First-principles data

Formula & Symmetry & Case & Theory & Remark & Result \\
\hline
MgLa2Sn9 & P4/mmm & neutral Mg-on-Sn antisite (site 2 of 4), 24-atom cell & PBEsol & - & mean density of states in a window of roughly ±0.4 eV centred on E$_{F}$ 0.524 states/eV per atom \\
SrAg$_{5}$Se$_{4}$ & Immm, No. 71 & - & PBEsol & - & mean density of states in a window of roughly ±0.4 eV centred on E$_{F}$ 0.400 states/eV per atom \\
HfNi$_{2}$Si$_{2}$ & I4/mmm, No. 139 & Ge$_{Si}$ center, 1 in 18 & BEEF-vdW & - & mean density of states in a window of roughly ±0.4 eV centred on E$_{F}$ 0.543 states/eV per atom \\
La$_{2}$YRh$_{4}$Sb$_{3}$ & P-4m2, No. 115 & neutral V$_{Rh}$ center (site 2 of 3), 30-atom cell & HSE06 & - & mean density of states in a window of roughly ±0.4 eV centred on E$_{F}$ 0.509 states/eV per atom \\
Zr2CuP & Amm2 & neutral Zr-on-Cu antisite, 28-atom cell & PBEsol & - & mean density of states in a window of roughly ±0.4 eV centred on E$_{F}$ 0.613 states/eV per atom \\
RuAl5 & I4/mcm & neutral Al interstitial, 24-atom cell & MS-B86bl & - & mean density of states in a window of roughly ±0.4 eV centred on E$_{F}$ 0.403 states/eV per atom \\
antiperovskite Co$_{3}$ZnC & - & - & r²SCAN & - & mean density of states in a window of roughly ±0.4 eV centred on E$_{F}$ 0.820 states/eV per atom; near-E$_{F}$ spin polarization -62.78 %; maximum site-projected spin moment 1.308 μB \\
Ba$_{2}$V$_{5}$O$_{9}$ & P4/mmm, No. 123 & P$_{O}$ center (site 4 of 4), 1 in 18 & PBEsol & - & mean density of states in a window of roughly ±0.4 eV centred on E$_{F}$ 0.415 states/eV per atom \\
HfTa$_{5}$C$_{6}$ & C2/m, No. 12 & - & HSE06 & doubtful & mean density of states in a window of roughly ±0.4 eV centred on E$_{F}$ 0.226 states/eV per atom \\
perovskite LiNiH$_{3}$ & - & F$_{H}$ center, 1 in 24 & PBEsol & - & mean density of states in a window of roughly ±0.4 eV centred on E$_{F}$ 0.155 states/eV per atom \\
Y$_{6}$PdIn$_{2}$ & P-62m, No. 189 & Zr$_{Y}$ center (14-fold site), 1 in 18 & r²SCAN & - & mean density of states in a window of roughly ±0.4 eV centred on E$_{F}$ 1.270 states/eV per atom \\
Sr$_{3}$HfV$_{2}$O$_{9}$ & P-3m1, No. 164 & - & HSE06 & - & mean density of states in a window of roughly ±0.4 eV centred on E$_{F}$ 0.001 states/eV per atom; maximum site-projected spin moment 0.842 μB \\
YCuSi & P6$_{3}$/mmc, No. 194 & neutral Y$_{i}$ center, 24-atom cell & LDA & - & mean density of states in a window of roughly ±0.4 eV centred on E$_{F}$ 0.493 states/eV per atom \\
LaScZn$_{2}$ & P4/mmm, No. 123 & Y$_{La}$ center, 1 in 8 & PBEsol & - & mean density of states in a window of roughly ±0.4 eV centred on E$_{F}$ 0.918 states/eV per atom \\
Zr$_{3}$NiCu$_{2}$Al$_{3}$ & P31m, No. 157 & - & N12-SX & - & mean density of states in a window of roughly ±0.4 eV centred on E$_{F}$ 0.386 states/eV per atom \\
Zr3SnN & Cmcm & C substituting for N, 1 in 6 & PBEsol & - & mean density of states in a window of roughly ±0.4 eV centred on E$_{F}$ 0.510 states/eV per atom \\